Computed values

CdHg$_2$Te$_4$Zn (space group P-42m) by DFT-r2SCAN => unit-cell edge length a 6.457 angstrom, c-axis lattice parameter 6.437 angstrom
Ge$_4$S$_7$SeSn$_4$ (space group P1) by rev-vdW-DF2 => cell volume per atom 23.1 A^3/atom
CaMg3Al8 (space group P3m1), neutral Al vacancy (site 3 of 4), 36-atom cell, from the pure elements by PET-OMat-S (machine-learned potential) => energy of formation 0.90 eV
CuPt$_2$Sc$_4$Zn(11-20) slab (space group R-3m), 11.5 Å thick film by DFT-PBEsol => vacuum work function 3.67 eV
Cs$_3$Gd$_4$RbSe$_8$ (space group R-3m) by DFT-r2SCAN => aggregate compressional wave velocity V$_P$ 3.491 km s⁻¹, aggregate shear-wave velocity V$_S$ 2.015 km s⁻¹, elastic-constant Debye temperature T$_D$ 207.8 K
Ag$_5$Pt$_7$ (space group C2/m) by MACE-MPA-0 (machine-learned potential) => modulus of rigidity (Hill average) 51.68 GPa, Young's modulus E in the Hill approximation 140.8 GPa, Voigt-Reuss-Hill Poisson ratio ν$_{VRH}$ 0.362, aggregate compressional wave velocity V$_P$ 3.840 km s⁻¹, aggregate shear-wave velocity V$_S$ 1.785 km s⁻¹, elastic-constant Debye temperature T$_D$ 236.3 K
ordered Mg$_{0.5}$Zn$_{0.5}$Se (space group Pm) by DFT-r2SCAN => m$_h$* (harmonic average over directions) 0.442 mₑ
InMgNiRh (space group F-43m) by DFT-PBEsol => formation energy -0.35 eV atom⁻¹
CoNiRu$_2$ (space group Pmmm) by DFT-PBEsol => net spin moment 0.32 Bohr magnetons per atom
Mg$_2$O$_4$Zr (space group I4$_1$/amd) by DFT-r2SCAN => unit-cell edge length a 6.105 angstrom, c-axis lattice parameter 8.633 angstrom
ordered Si$_{3.5}$Ge$_{2.5}$C (space group C2), Ga substitutional on Si (Ga$_\text{Si}$) (site 2 of 4), 14.3% Ga substitution by DFT-r2SCAN => calculated occupied-unoccupied gap 0.000 eV
cubic perovskite STO, Y substitutional on Ti (Y$_\text{Ti}$), sublattice concentration 1/8 by r2SCAN+rVV10 => substitution energy 3.75 eV
PbPd$_5$Sb (space group P4/mmm) by DFT-PBEsol => calculated bandgap 0.00 eV
AgPt$_8$ (space group I4/mmm), neutral vacancy on the Pt sublattice (V$_\text{Pt}$) (next to 2 Ag and 8 Pt), 27-atom supercell by DFT-HSE06 => N(E) within ~0.4 eV of E$_F$ 0.764 states/eV per atom
Fe$_2$GeO$_5$(001) slab (space group Cmcm), 14.2 Å thick film by rigid-ion Morse (force field) => E$_{surf}$ 2.31 J m-2
C49 titanium disilicide(110) slab, 10.2 Å thick film by DFT-r2SCAN => N(E) within ~0.2 eV of E$_F$ 0.400 states/eV per atom
C$_4$VWZr$_2$(11-20) slab (space group R3m), 4.7 Å thick film by DFT-HSE06 => calculated bandgap 0.00 eV
tantalum(IV) sulfide (space group R-3m), W substitutional on Ta (W$_\text{Ta}$), sublattice concentration 1/8 by r2SCAN+D3(BJ) => unit-cell edge length a 3.347 angstrom, c-axis lattice parameter 36.02 angstrom, average bond length at the dopant site (6 nearest neighbors) 2.435 angstrom, atomic volume change ΔΩ/Ω$_0$ -0.945 %
rock-salt cadmium sulphide, Cr substitutional on Cd (Cr$_\text{Cd}$), sublattice concentration 1/27 by BLYP (remark: doubtful: it includes the strain energy of another functional's geometry) => substitution energy -0.54 eV
Br$_2$CdO$_2$Sn$_2$, N substitutional on O (N$_\text{O}$) in a sheet, 16.7% N substitution by DFT-HSE06 (remark: doubtful) => VBM depth below vacuum 6.12 eV
NiTi$_2$ (space group Fd-3m), Ge substitutional on Ni (Ge$_\text{Ni}$), sublattice concentration 1/8 by DFT-r2SCAN => unit-cell edge length a 11.29 angstrom, average bond length at the dopant site (12 nearest neighbors) 2.734 angstrom, atomic volume change ΔΩ/Ω$_0$ 1.174 %
GeTaY (space group I4/mmm), neutral vacancy on the Ta sublattice (V$_\text{Ta}$), 30-atom supercell by WC => N(E) within ~0.4 eV of E$_F$ 0.891 states/eV per atom
CuSScSe(100) slab (space group C2/m), 6.2 Å thick film by HISS => calculated bandgap 2.11 eV
Ca3PtGa3Sn2 (space group P31m), Zn substituting for Sn, 1 in 6 by DFT-r2SCAN => unit-cell edge length a 7.260 angstrom, c-axis lattice parameter 4.380 angstrom, average bond length at the dopant site (9 nearest neighbors) 2.990 angstrom, atomic volume change ΔΩ/Ω$_0$ -1.214 %
FGT (space group P6$_3$/mmc), neutral vacancy on the Fe sublattice (V$_\text{Fe}$) (10-fold site), 36-atom supercell by r2SCAN+D3(BJ) => N(E) within ~0.4 eV of E$_F$ 0.592 states/eV per atom, spin polarization near E$_F$ -18.21 %, total spin magnetic moment of the cell 40.81 μB, maximum site-projected spin moment 2.940 μB
GaLaN$_2$ (space group P3$_1$21) by RS-DDH => calculated bandgap 3.75 eV
Ag$_3$In (space group I4/mmm) by DFT-HSE06 (remark: doubtful: the k-mesh, or the interpolation on it, may be too coarse) => N(E) within ~0.4 eV of E$_F$ 0.268 states/eV per atom
Ge$_3$Pt$_4$SiTa$_4$ (space group Pm) by DFT-HSE06 => formation energy -0.65 eV atom⁻¹
In2Al2P3As (space group Cm), neutral Al vacancy (next to 1 As and 3 P), 32-atom cell, from the pure elements by DFT-r2SCAN => energy of formation 3.83 eV
GeS$_2$Sc$_4$ (space group P2$_1$/m), neutral Sc on the Ge site (Sc$_\text{Ge}$), relative to the pure elements, supercell of 28 atoms by PET-OMat-S (machine-learned potential) => energy of formation 3.62 eV
Co$_2$HfSc(110) slab (space group P4/mmm), 4.4 Å thick film by DFT-HSE06 => N(E) within ~0.2 eV of E$_F$ 0.423 states/eV per atom, spin polarization near E$_F$ -11.36 %, maximum site-projected spin moment 1.658 μB
BiIn$_3$Sb$_2$Te$_9$ (space group P1), neutral Bi on the In site (Bi$_\text{In}$) (site 3 of 3), relative to the pure elements, supercell of 30 atoms by MACE-MPA-0 (machine-learned potential) (remark: doubtful: it includes the strain energy of another functional's geometry) => energy of formation 0.13 eV